{"compound": "WSeTe", "space_group": "P-6m2", "method": "r2SCAN+D3(BJ)", "volume per atom [Å^3/atom]": 23}
{"compound": "PbSrSn2O6", "space_group": "I-42m, no. 121", "method": "DFT-r2SCAN", "volume per atom [Å^3/atom]": 13}
{"compound": "CdHgS2", "space_group": "P3m1, no. 156", "method": "SevenNet-0 (machine-learned potential)", "volume per atom [Å^3/atom]": 27}
{"compound": "CdZn3O4", "space_group": "R3m, no. 160", "method": "DFT-PBEsol", "volume per atom [Å^3/atom]": 13}
{"compound": "Ti4GaC2Bi", "space_group": "P-6m2, no. 187", "system": "-0.75% uniaxial strain along [0001]", "method": "PET-OMat-S (machine-learned potential)", "volume per atom [Å^3/atom]": 15}
{"compound": "Cs2SnPbCl3Br3", "space_group": "Pm", "method": "SevenNet-l3i5+D3(BJ) (machine-learned potential)", "volume per atom [Å^3/atom]": 37}
{"compound": "ZrMoTe8", "space_group": "P422, no. 89", "method": "DFT-PBEsol", "volume per atom [Å^3/atom]": 29}
{"compound": "GeSi2C3", "space_group": "P3m1", "method": "revTPSS", "volume per atom [Å^3/atom]": 11}
{"compound": "Bi2Se", "space_group": "P-3m1, no. 164", "system": "-1.2% biaxial strain in the (10-10) plane", "method": "SevenNet-l3i5 (machine-learned potential)", "volume per atom [Å^3/atom]": 32}
{"compound": "La-123", "space_group": "Pmmm, no. 47", "system": "+1.5% biaxial strain in the (001) plane", "method": "PET-OMAD-S (machine-learned potential)", "volume per atom [Å^3/atom]": 14}
{"compound": "Ge7C", "space_group": "C2/m, no. 12", "system": "+2.25% biaxial strain in the (001) plane", "method": "PET-OMAD-S (machine-learned potential)", "volume per atom [Å^3/atom]": 20}
{"compound": "ZrHfO4", "space_group": "P-4m2, no. 115", "method": "DFT-r2SCAN", "volume per atom [Å^3/atom]": 11}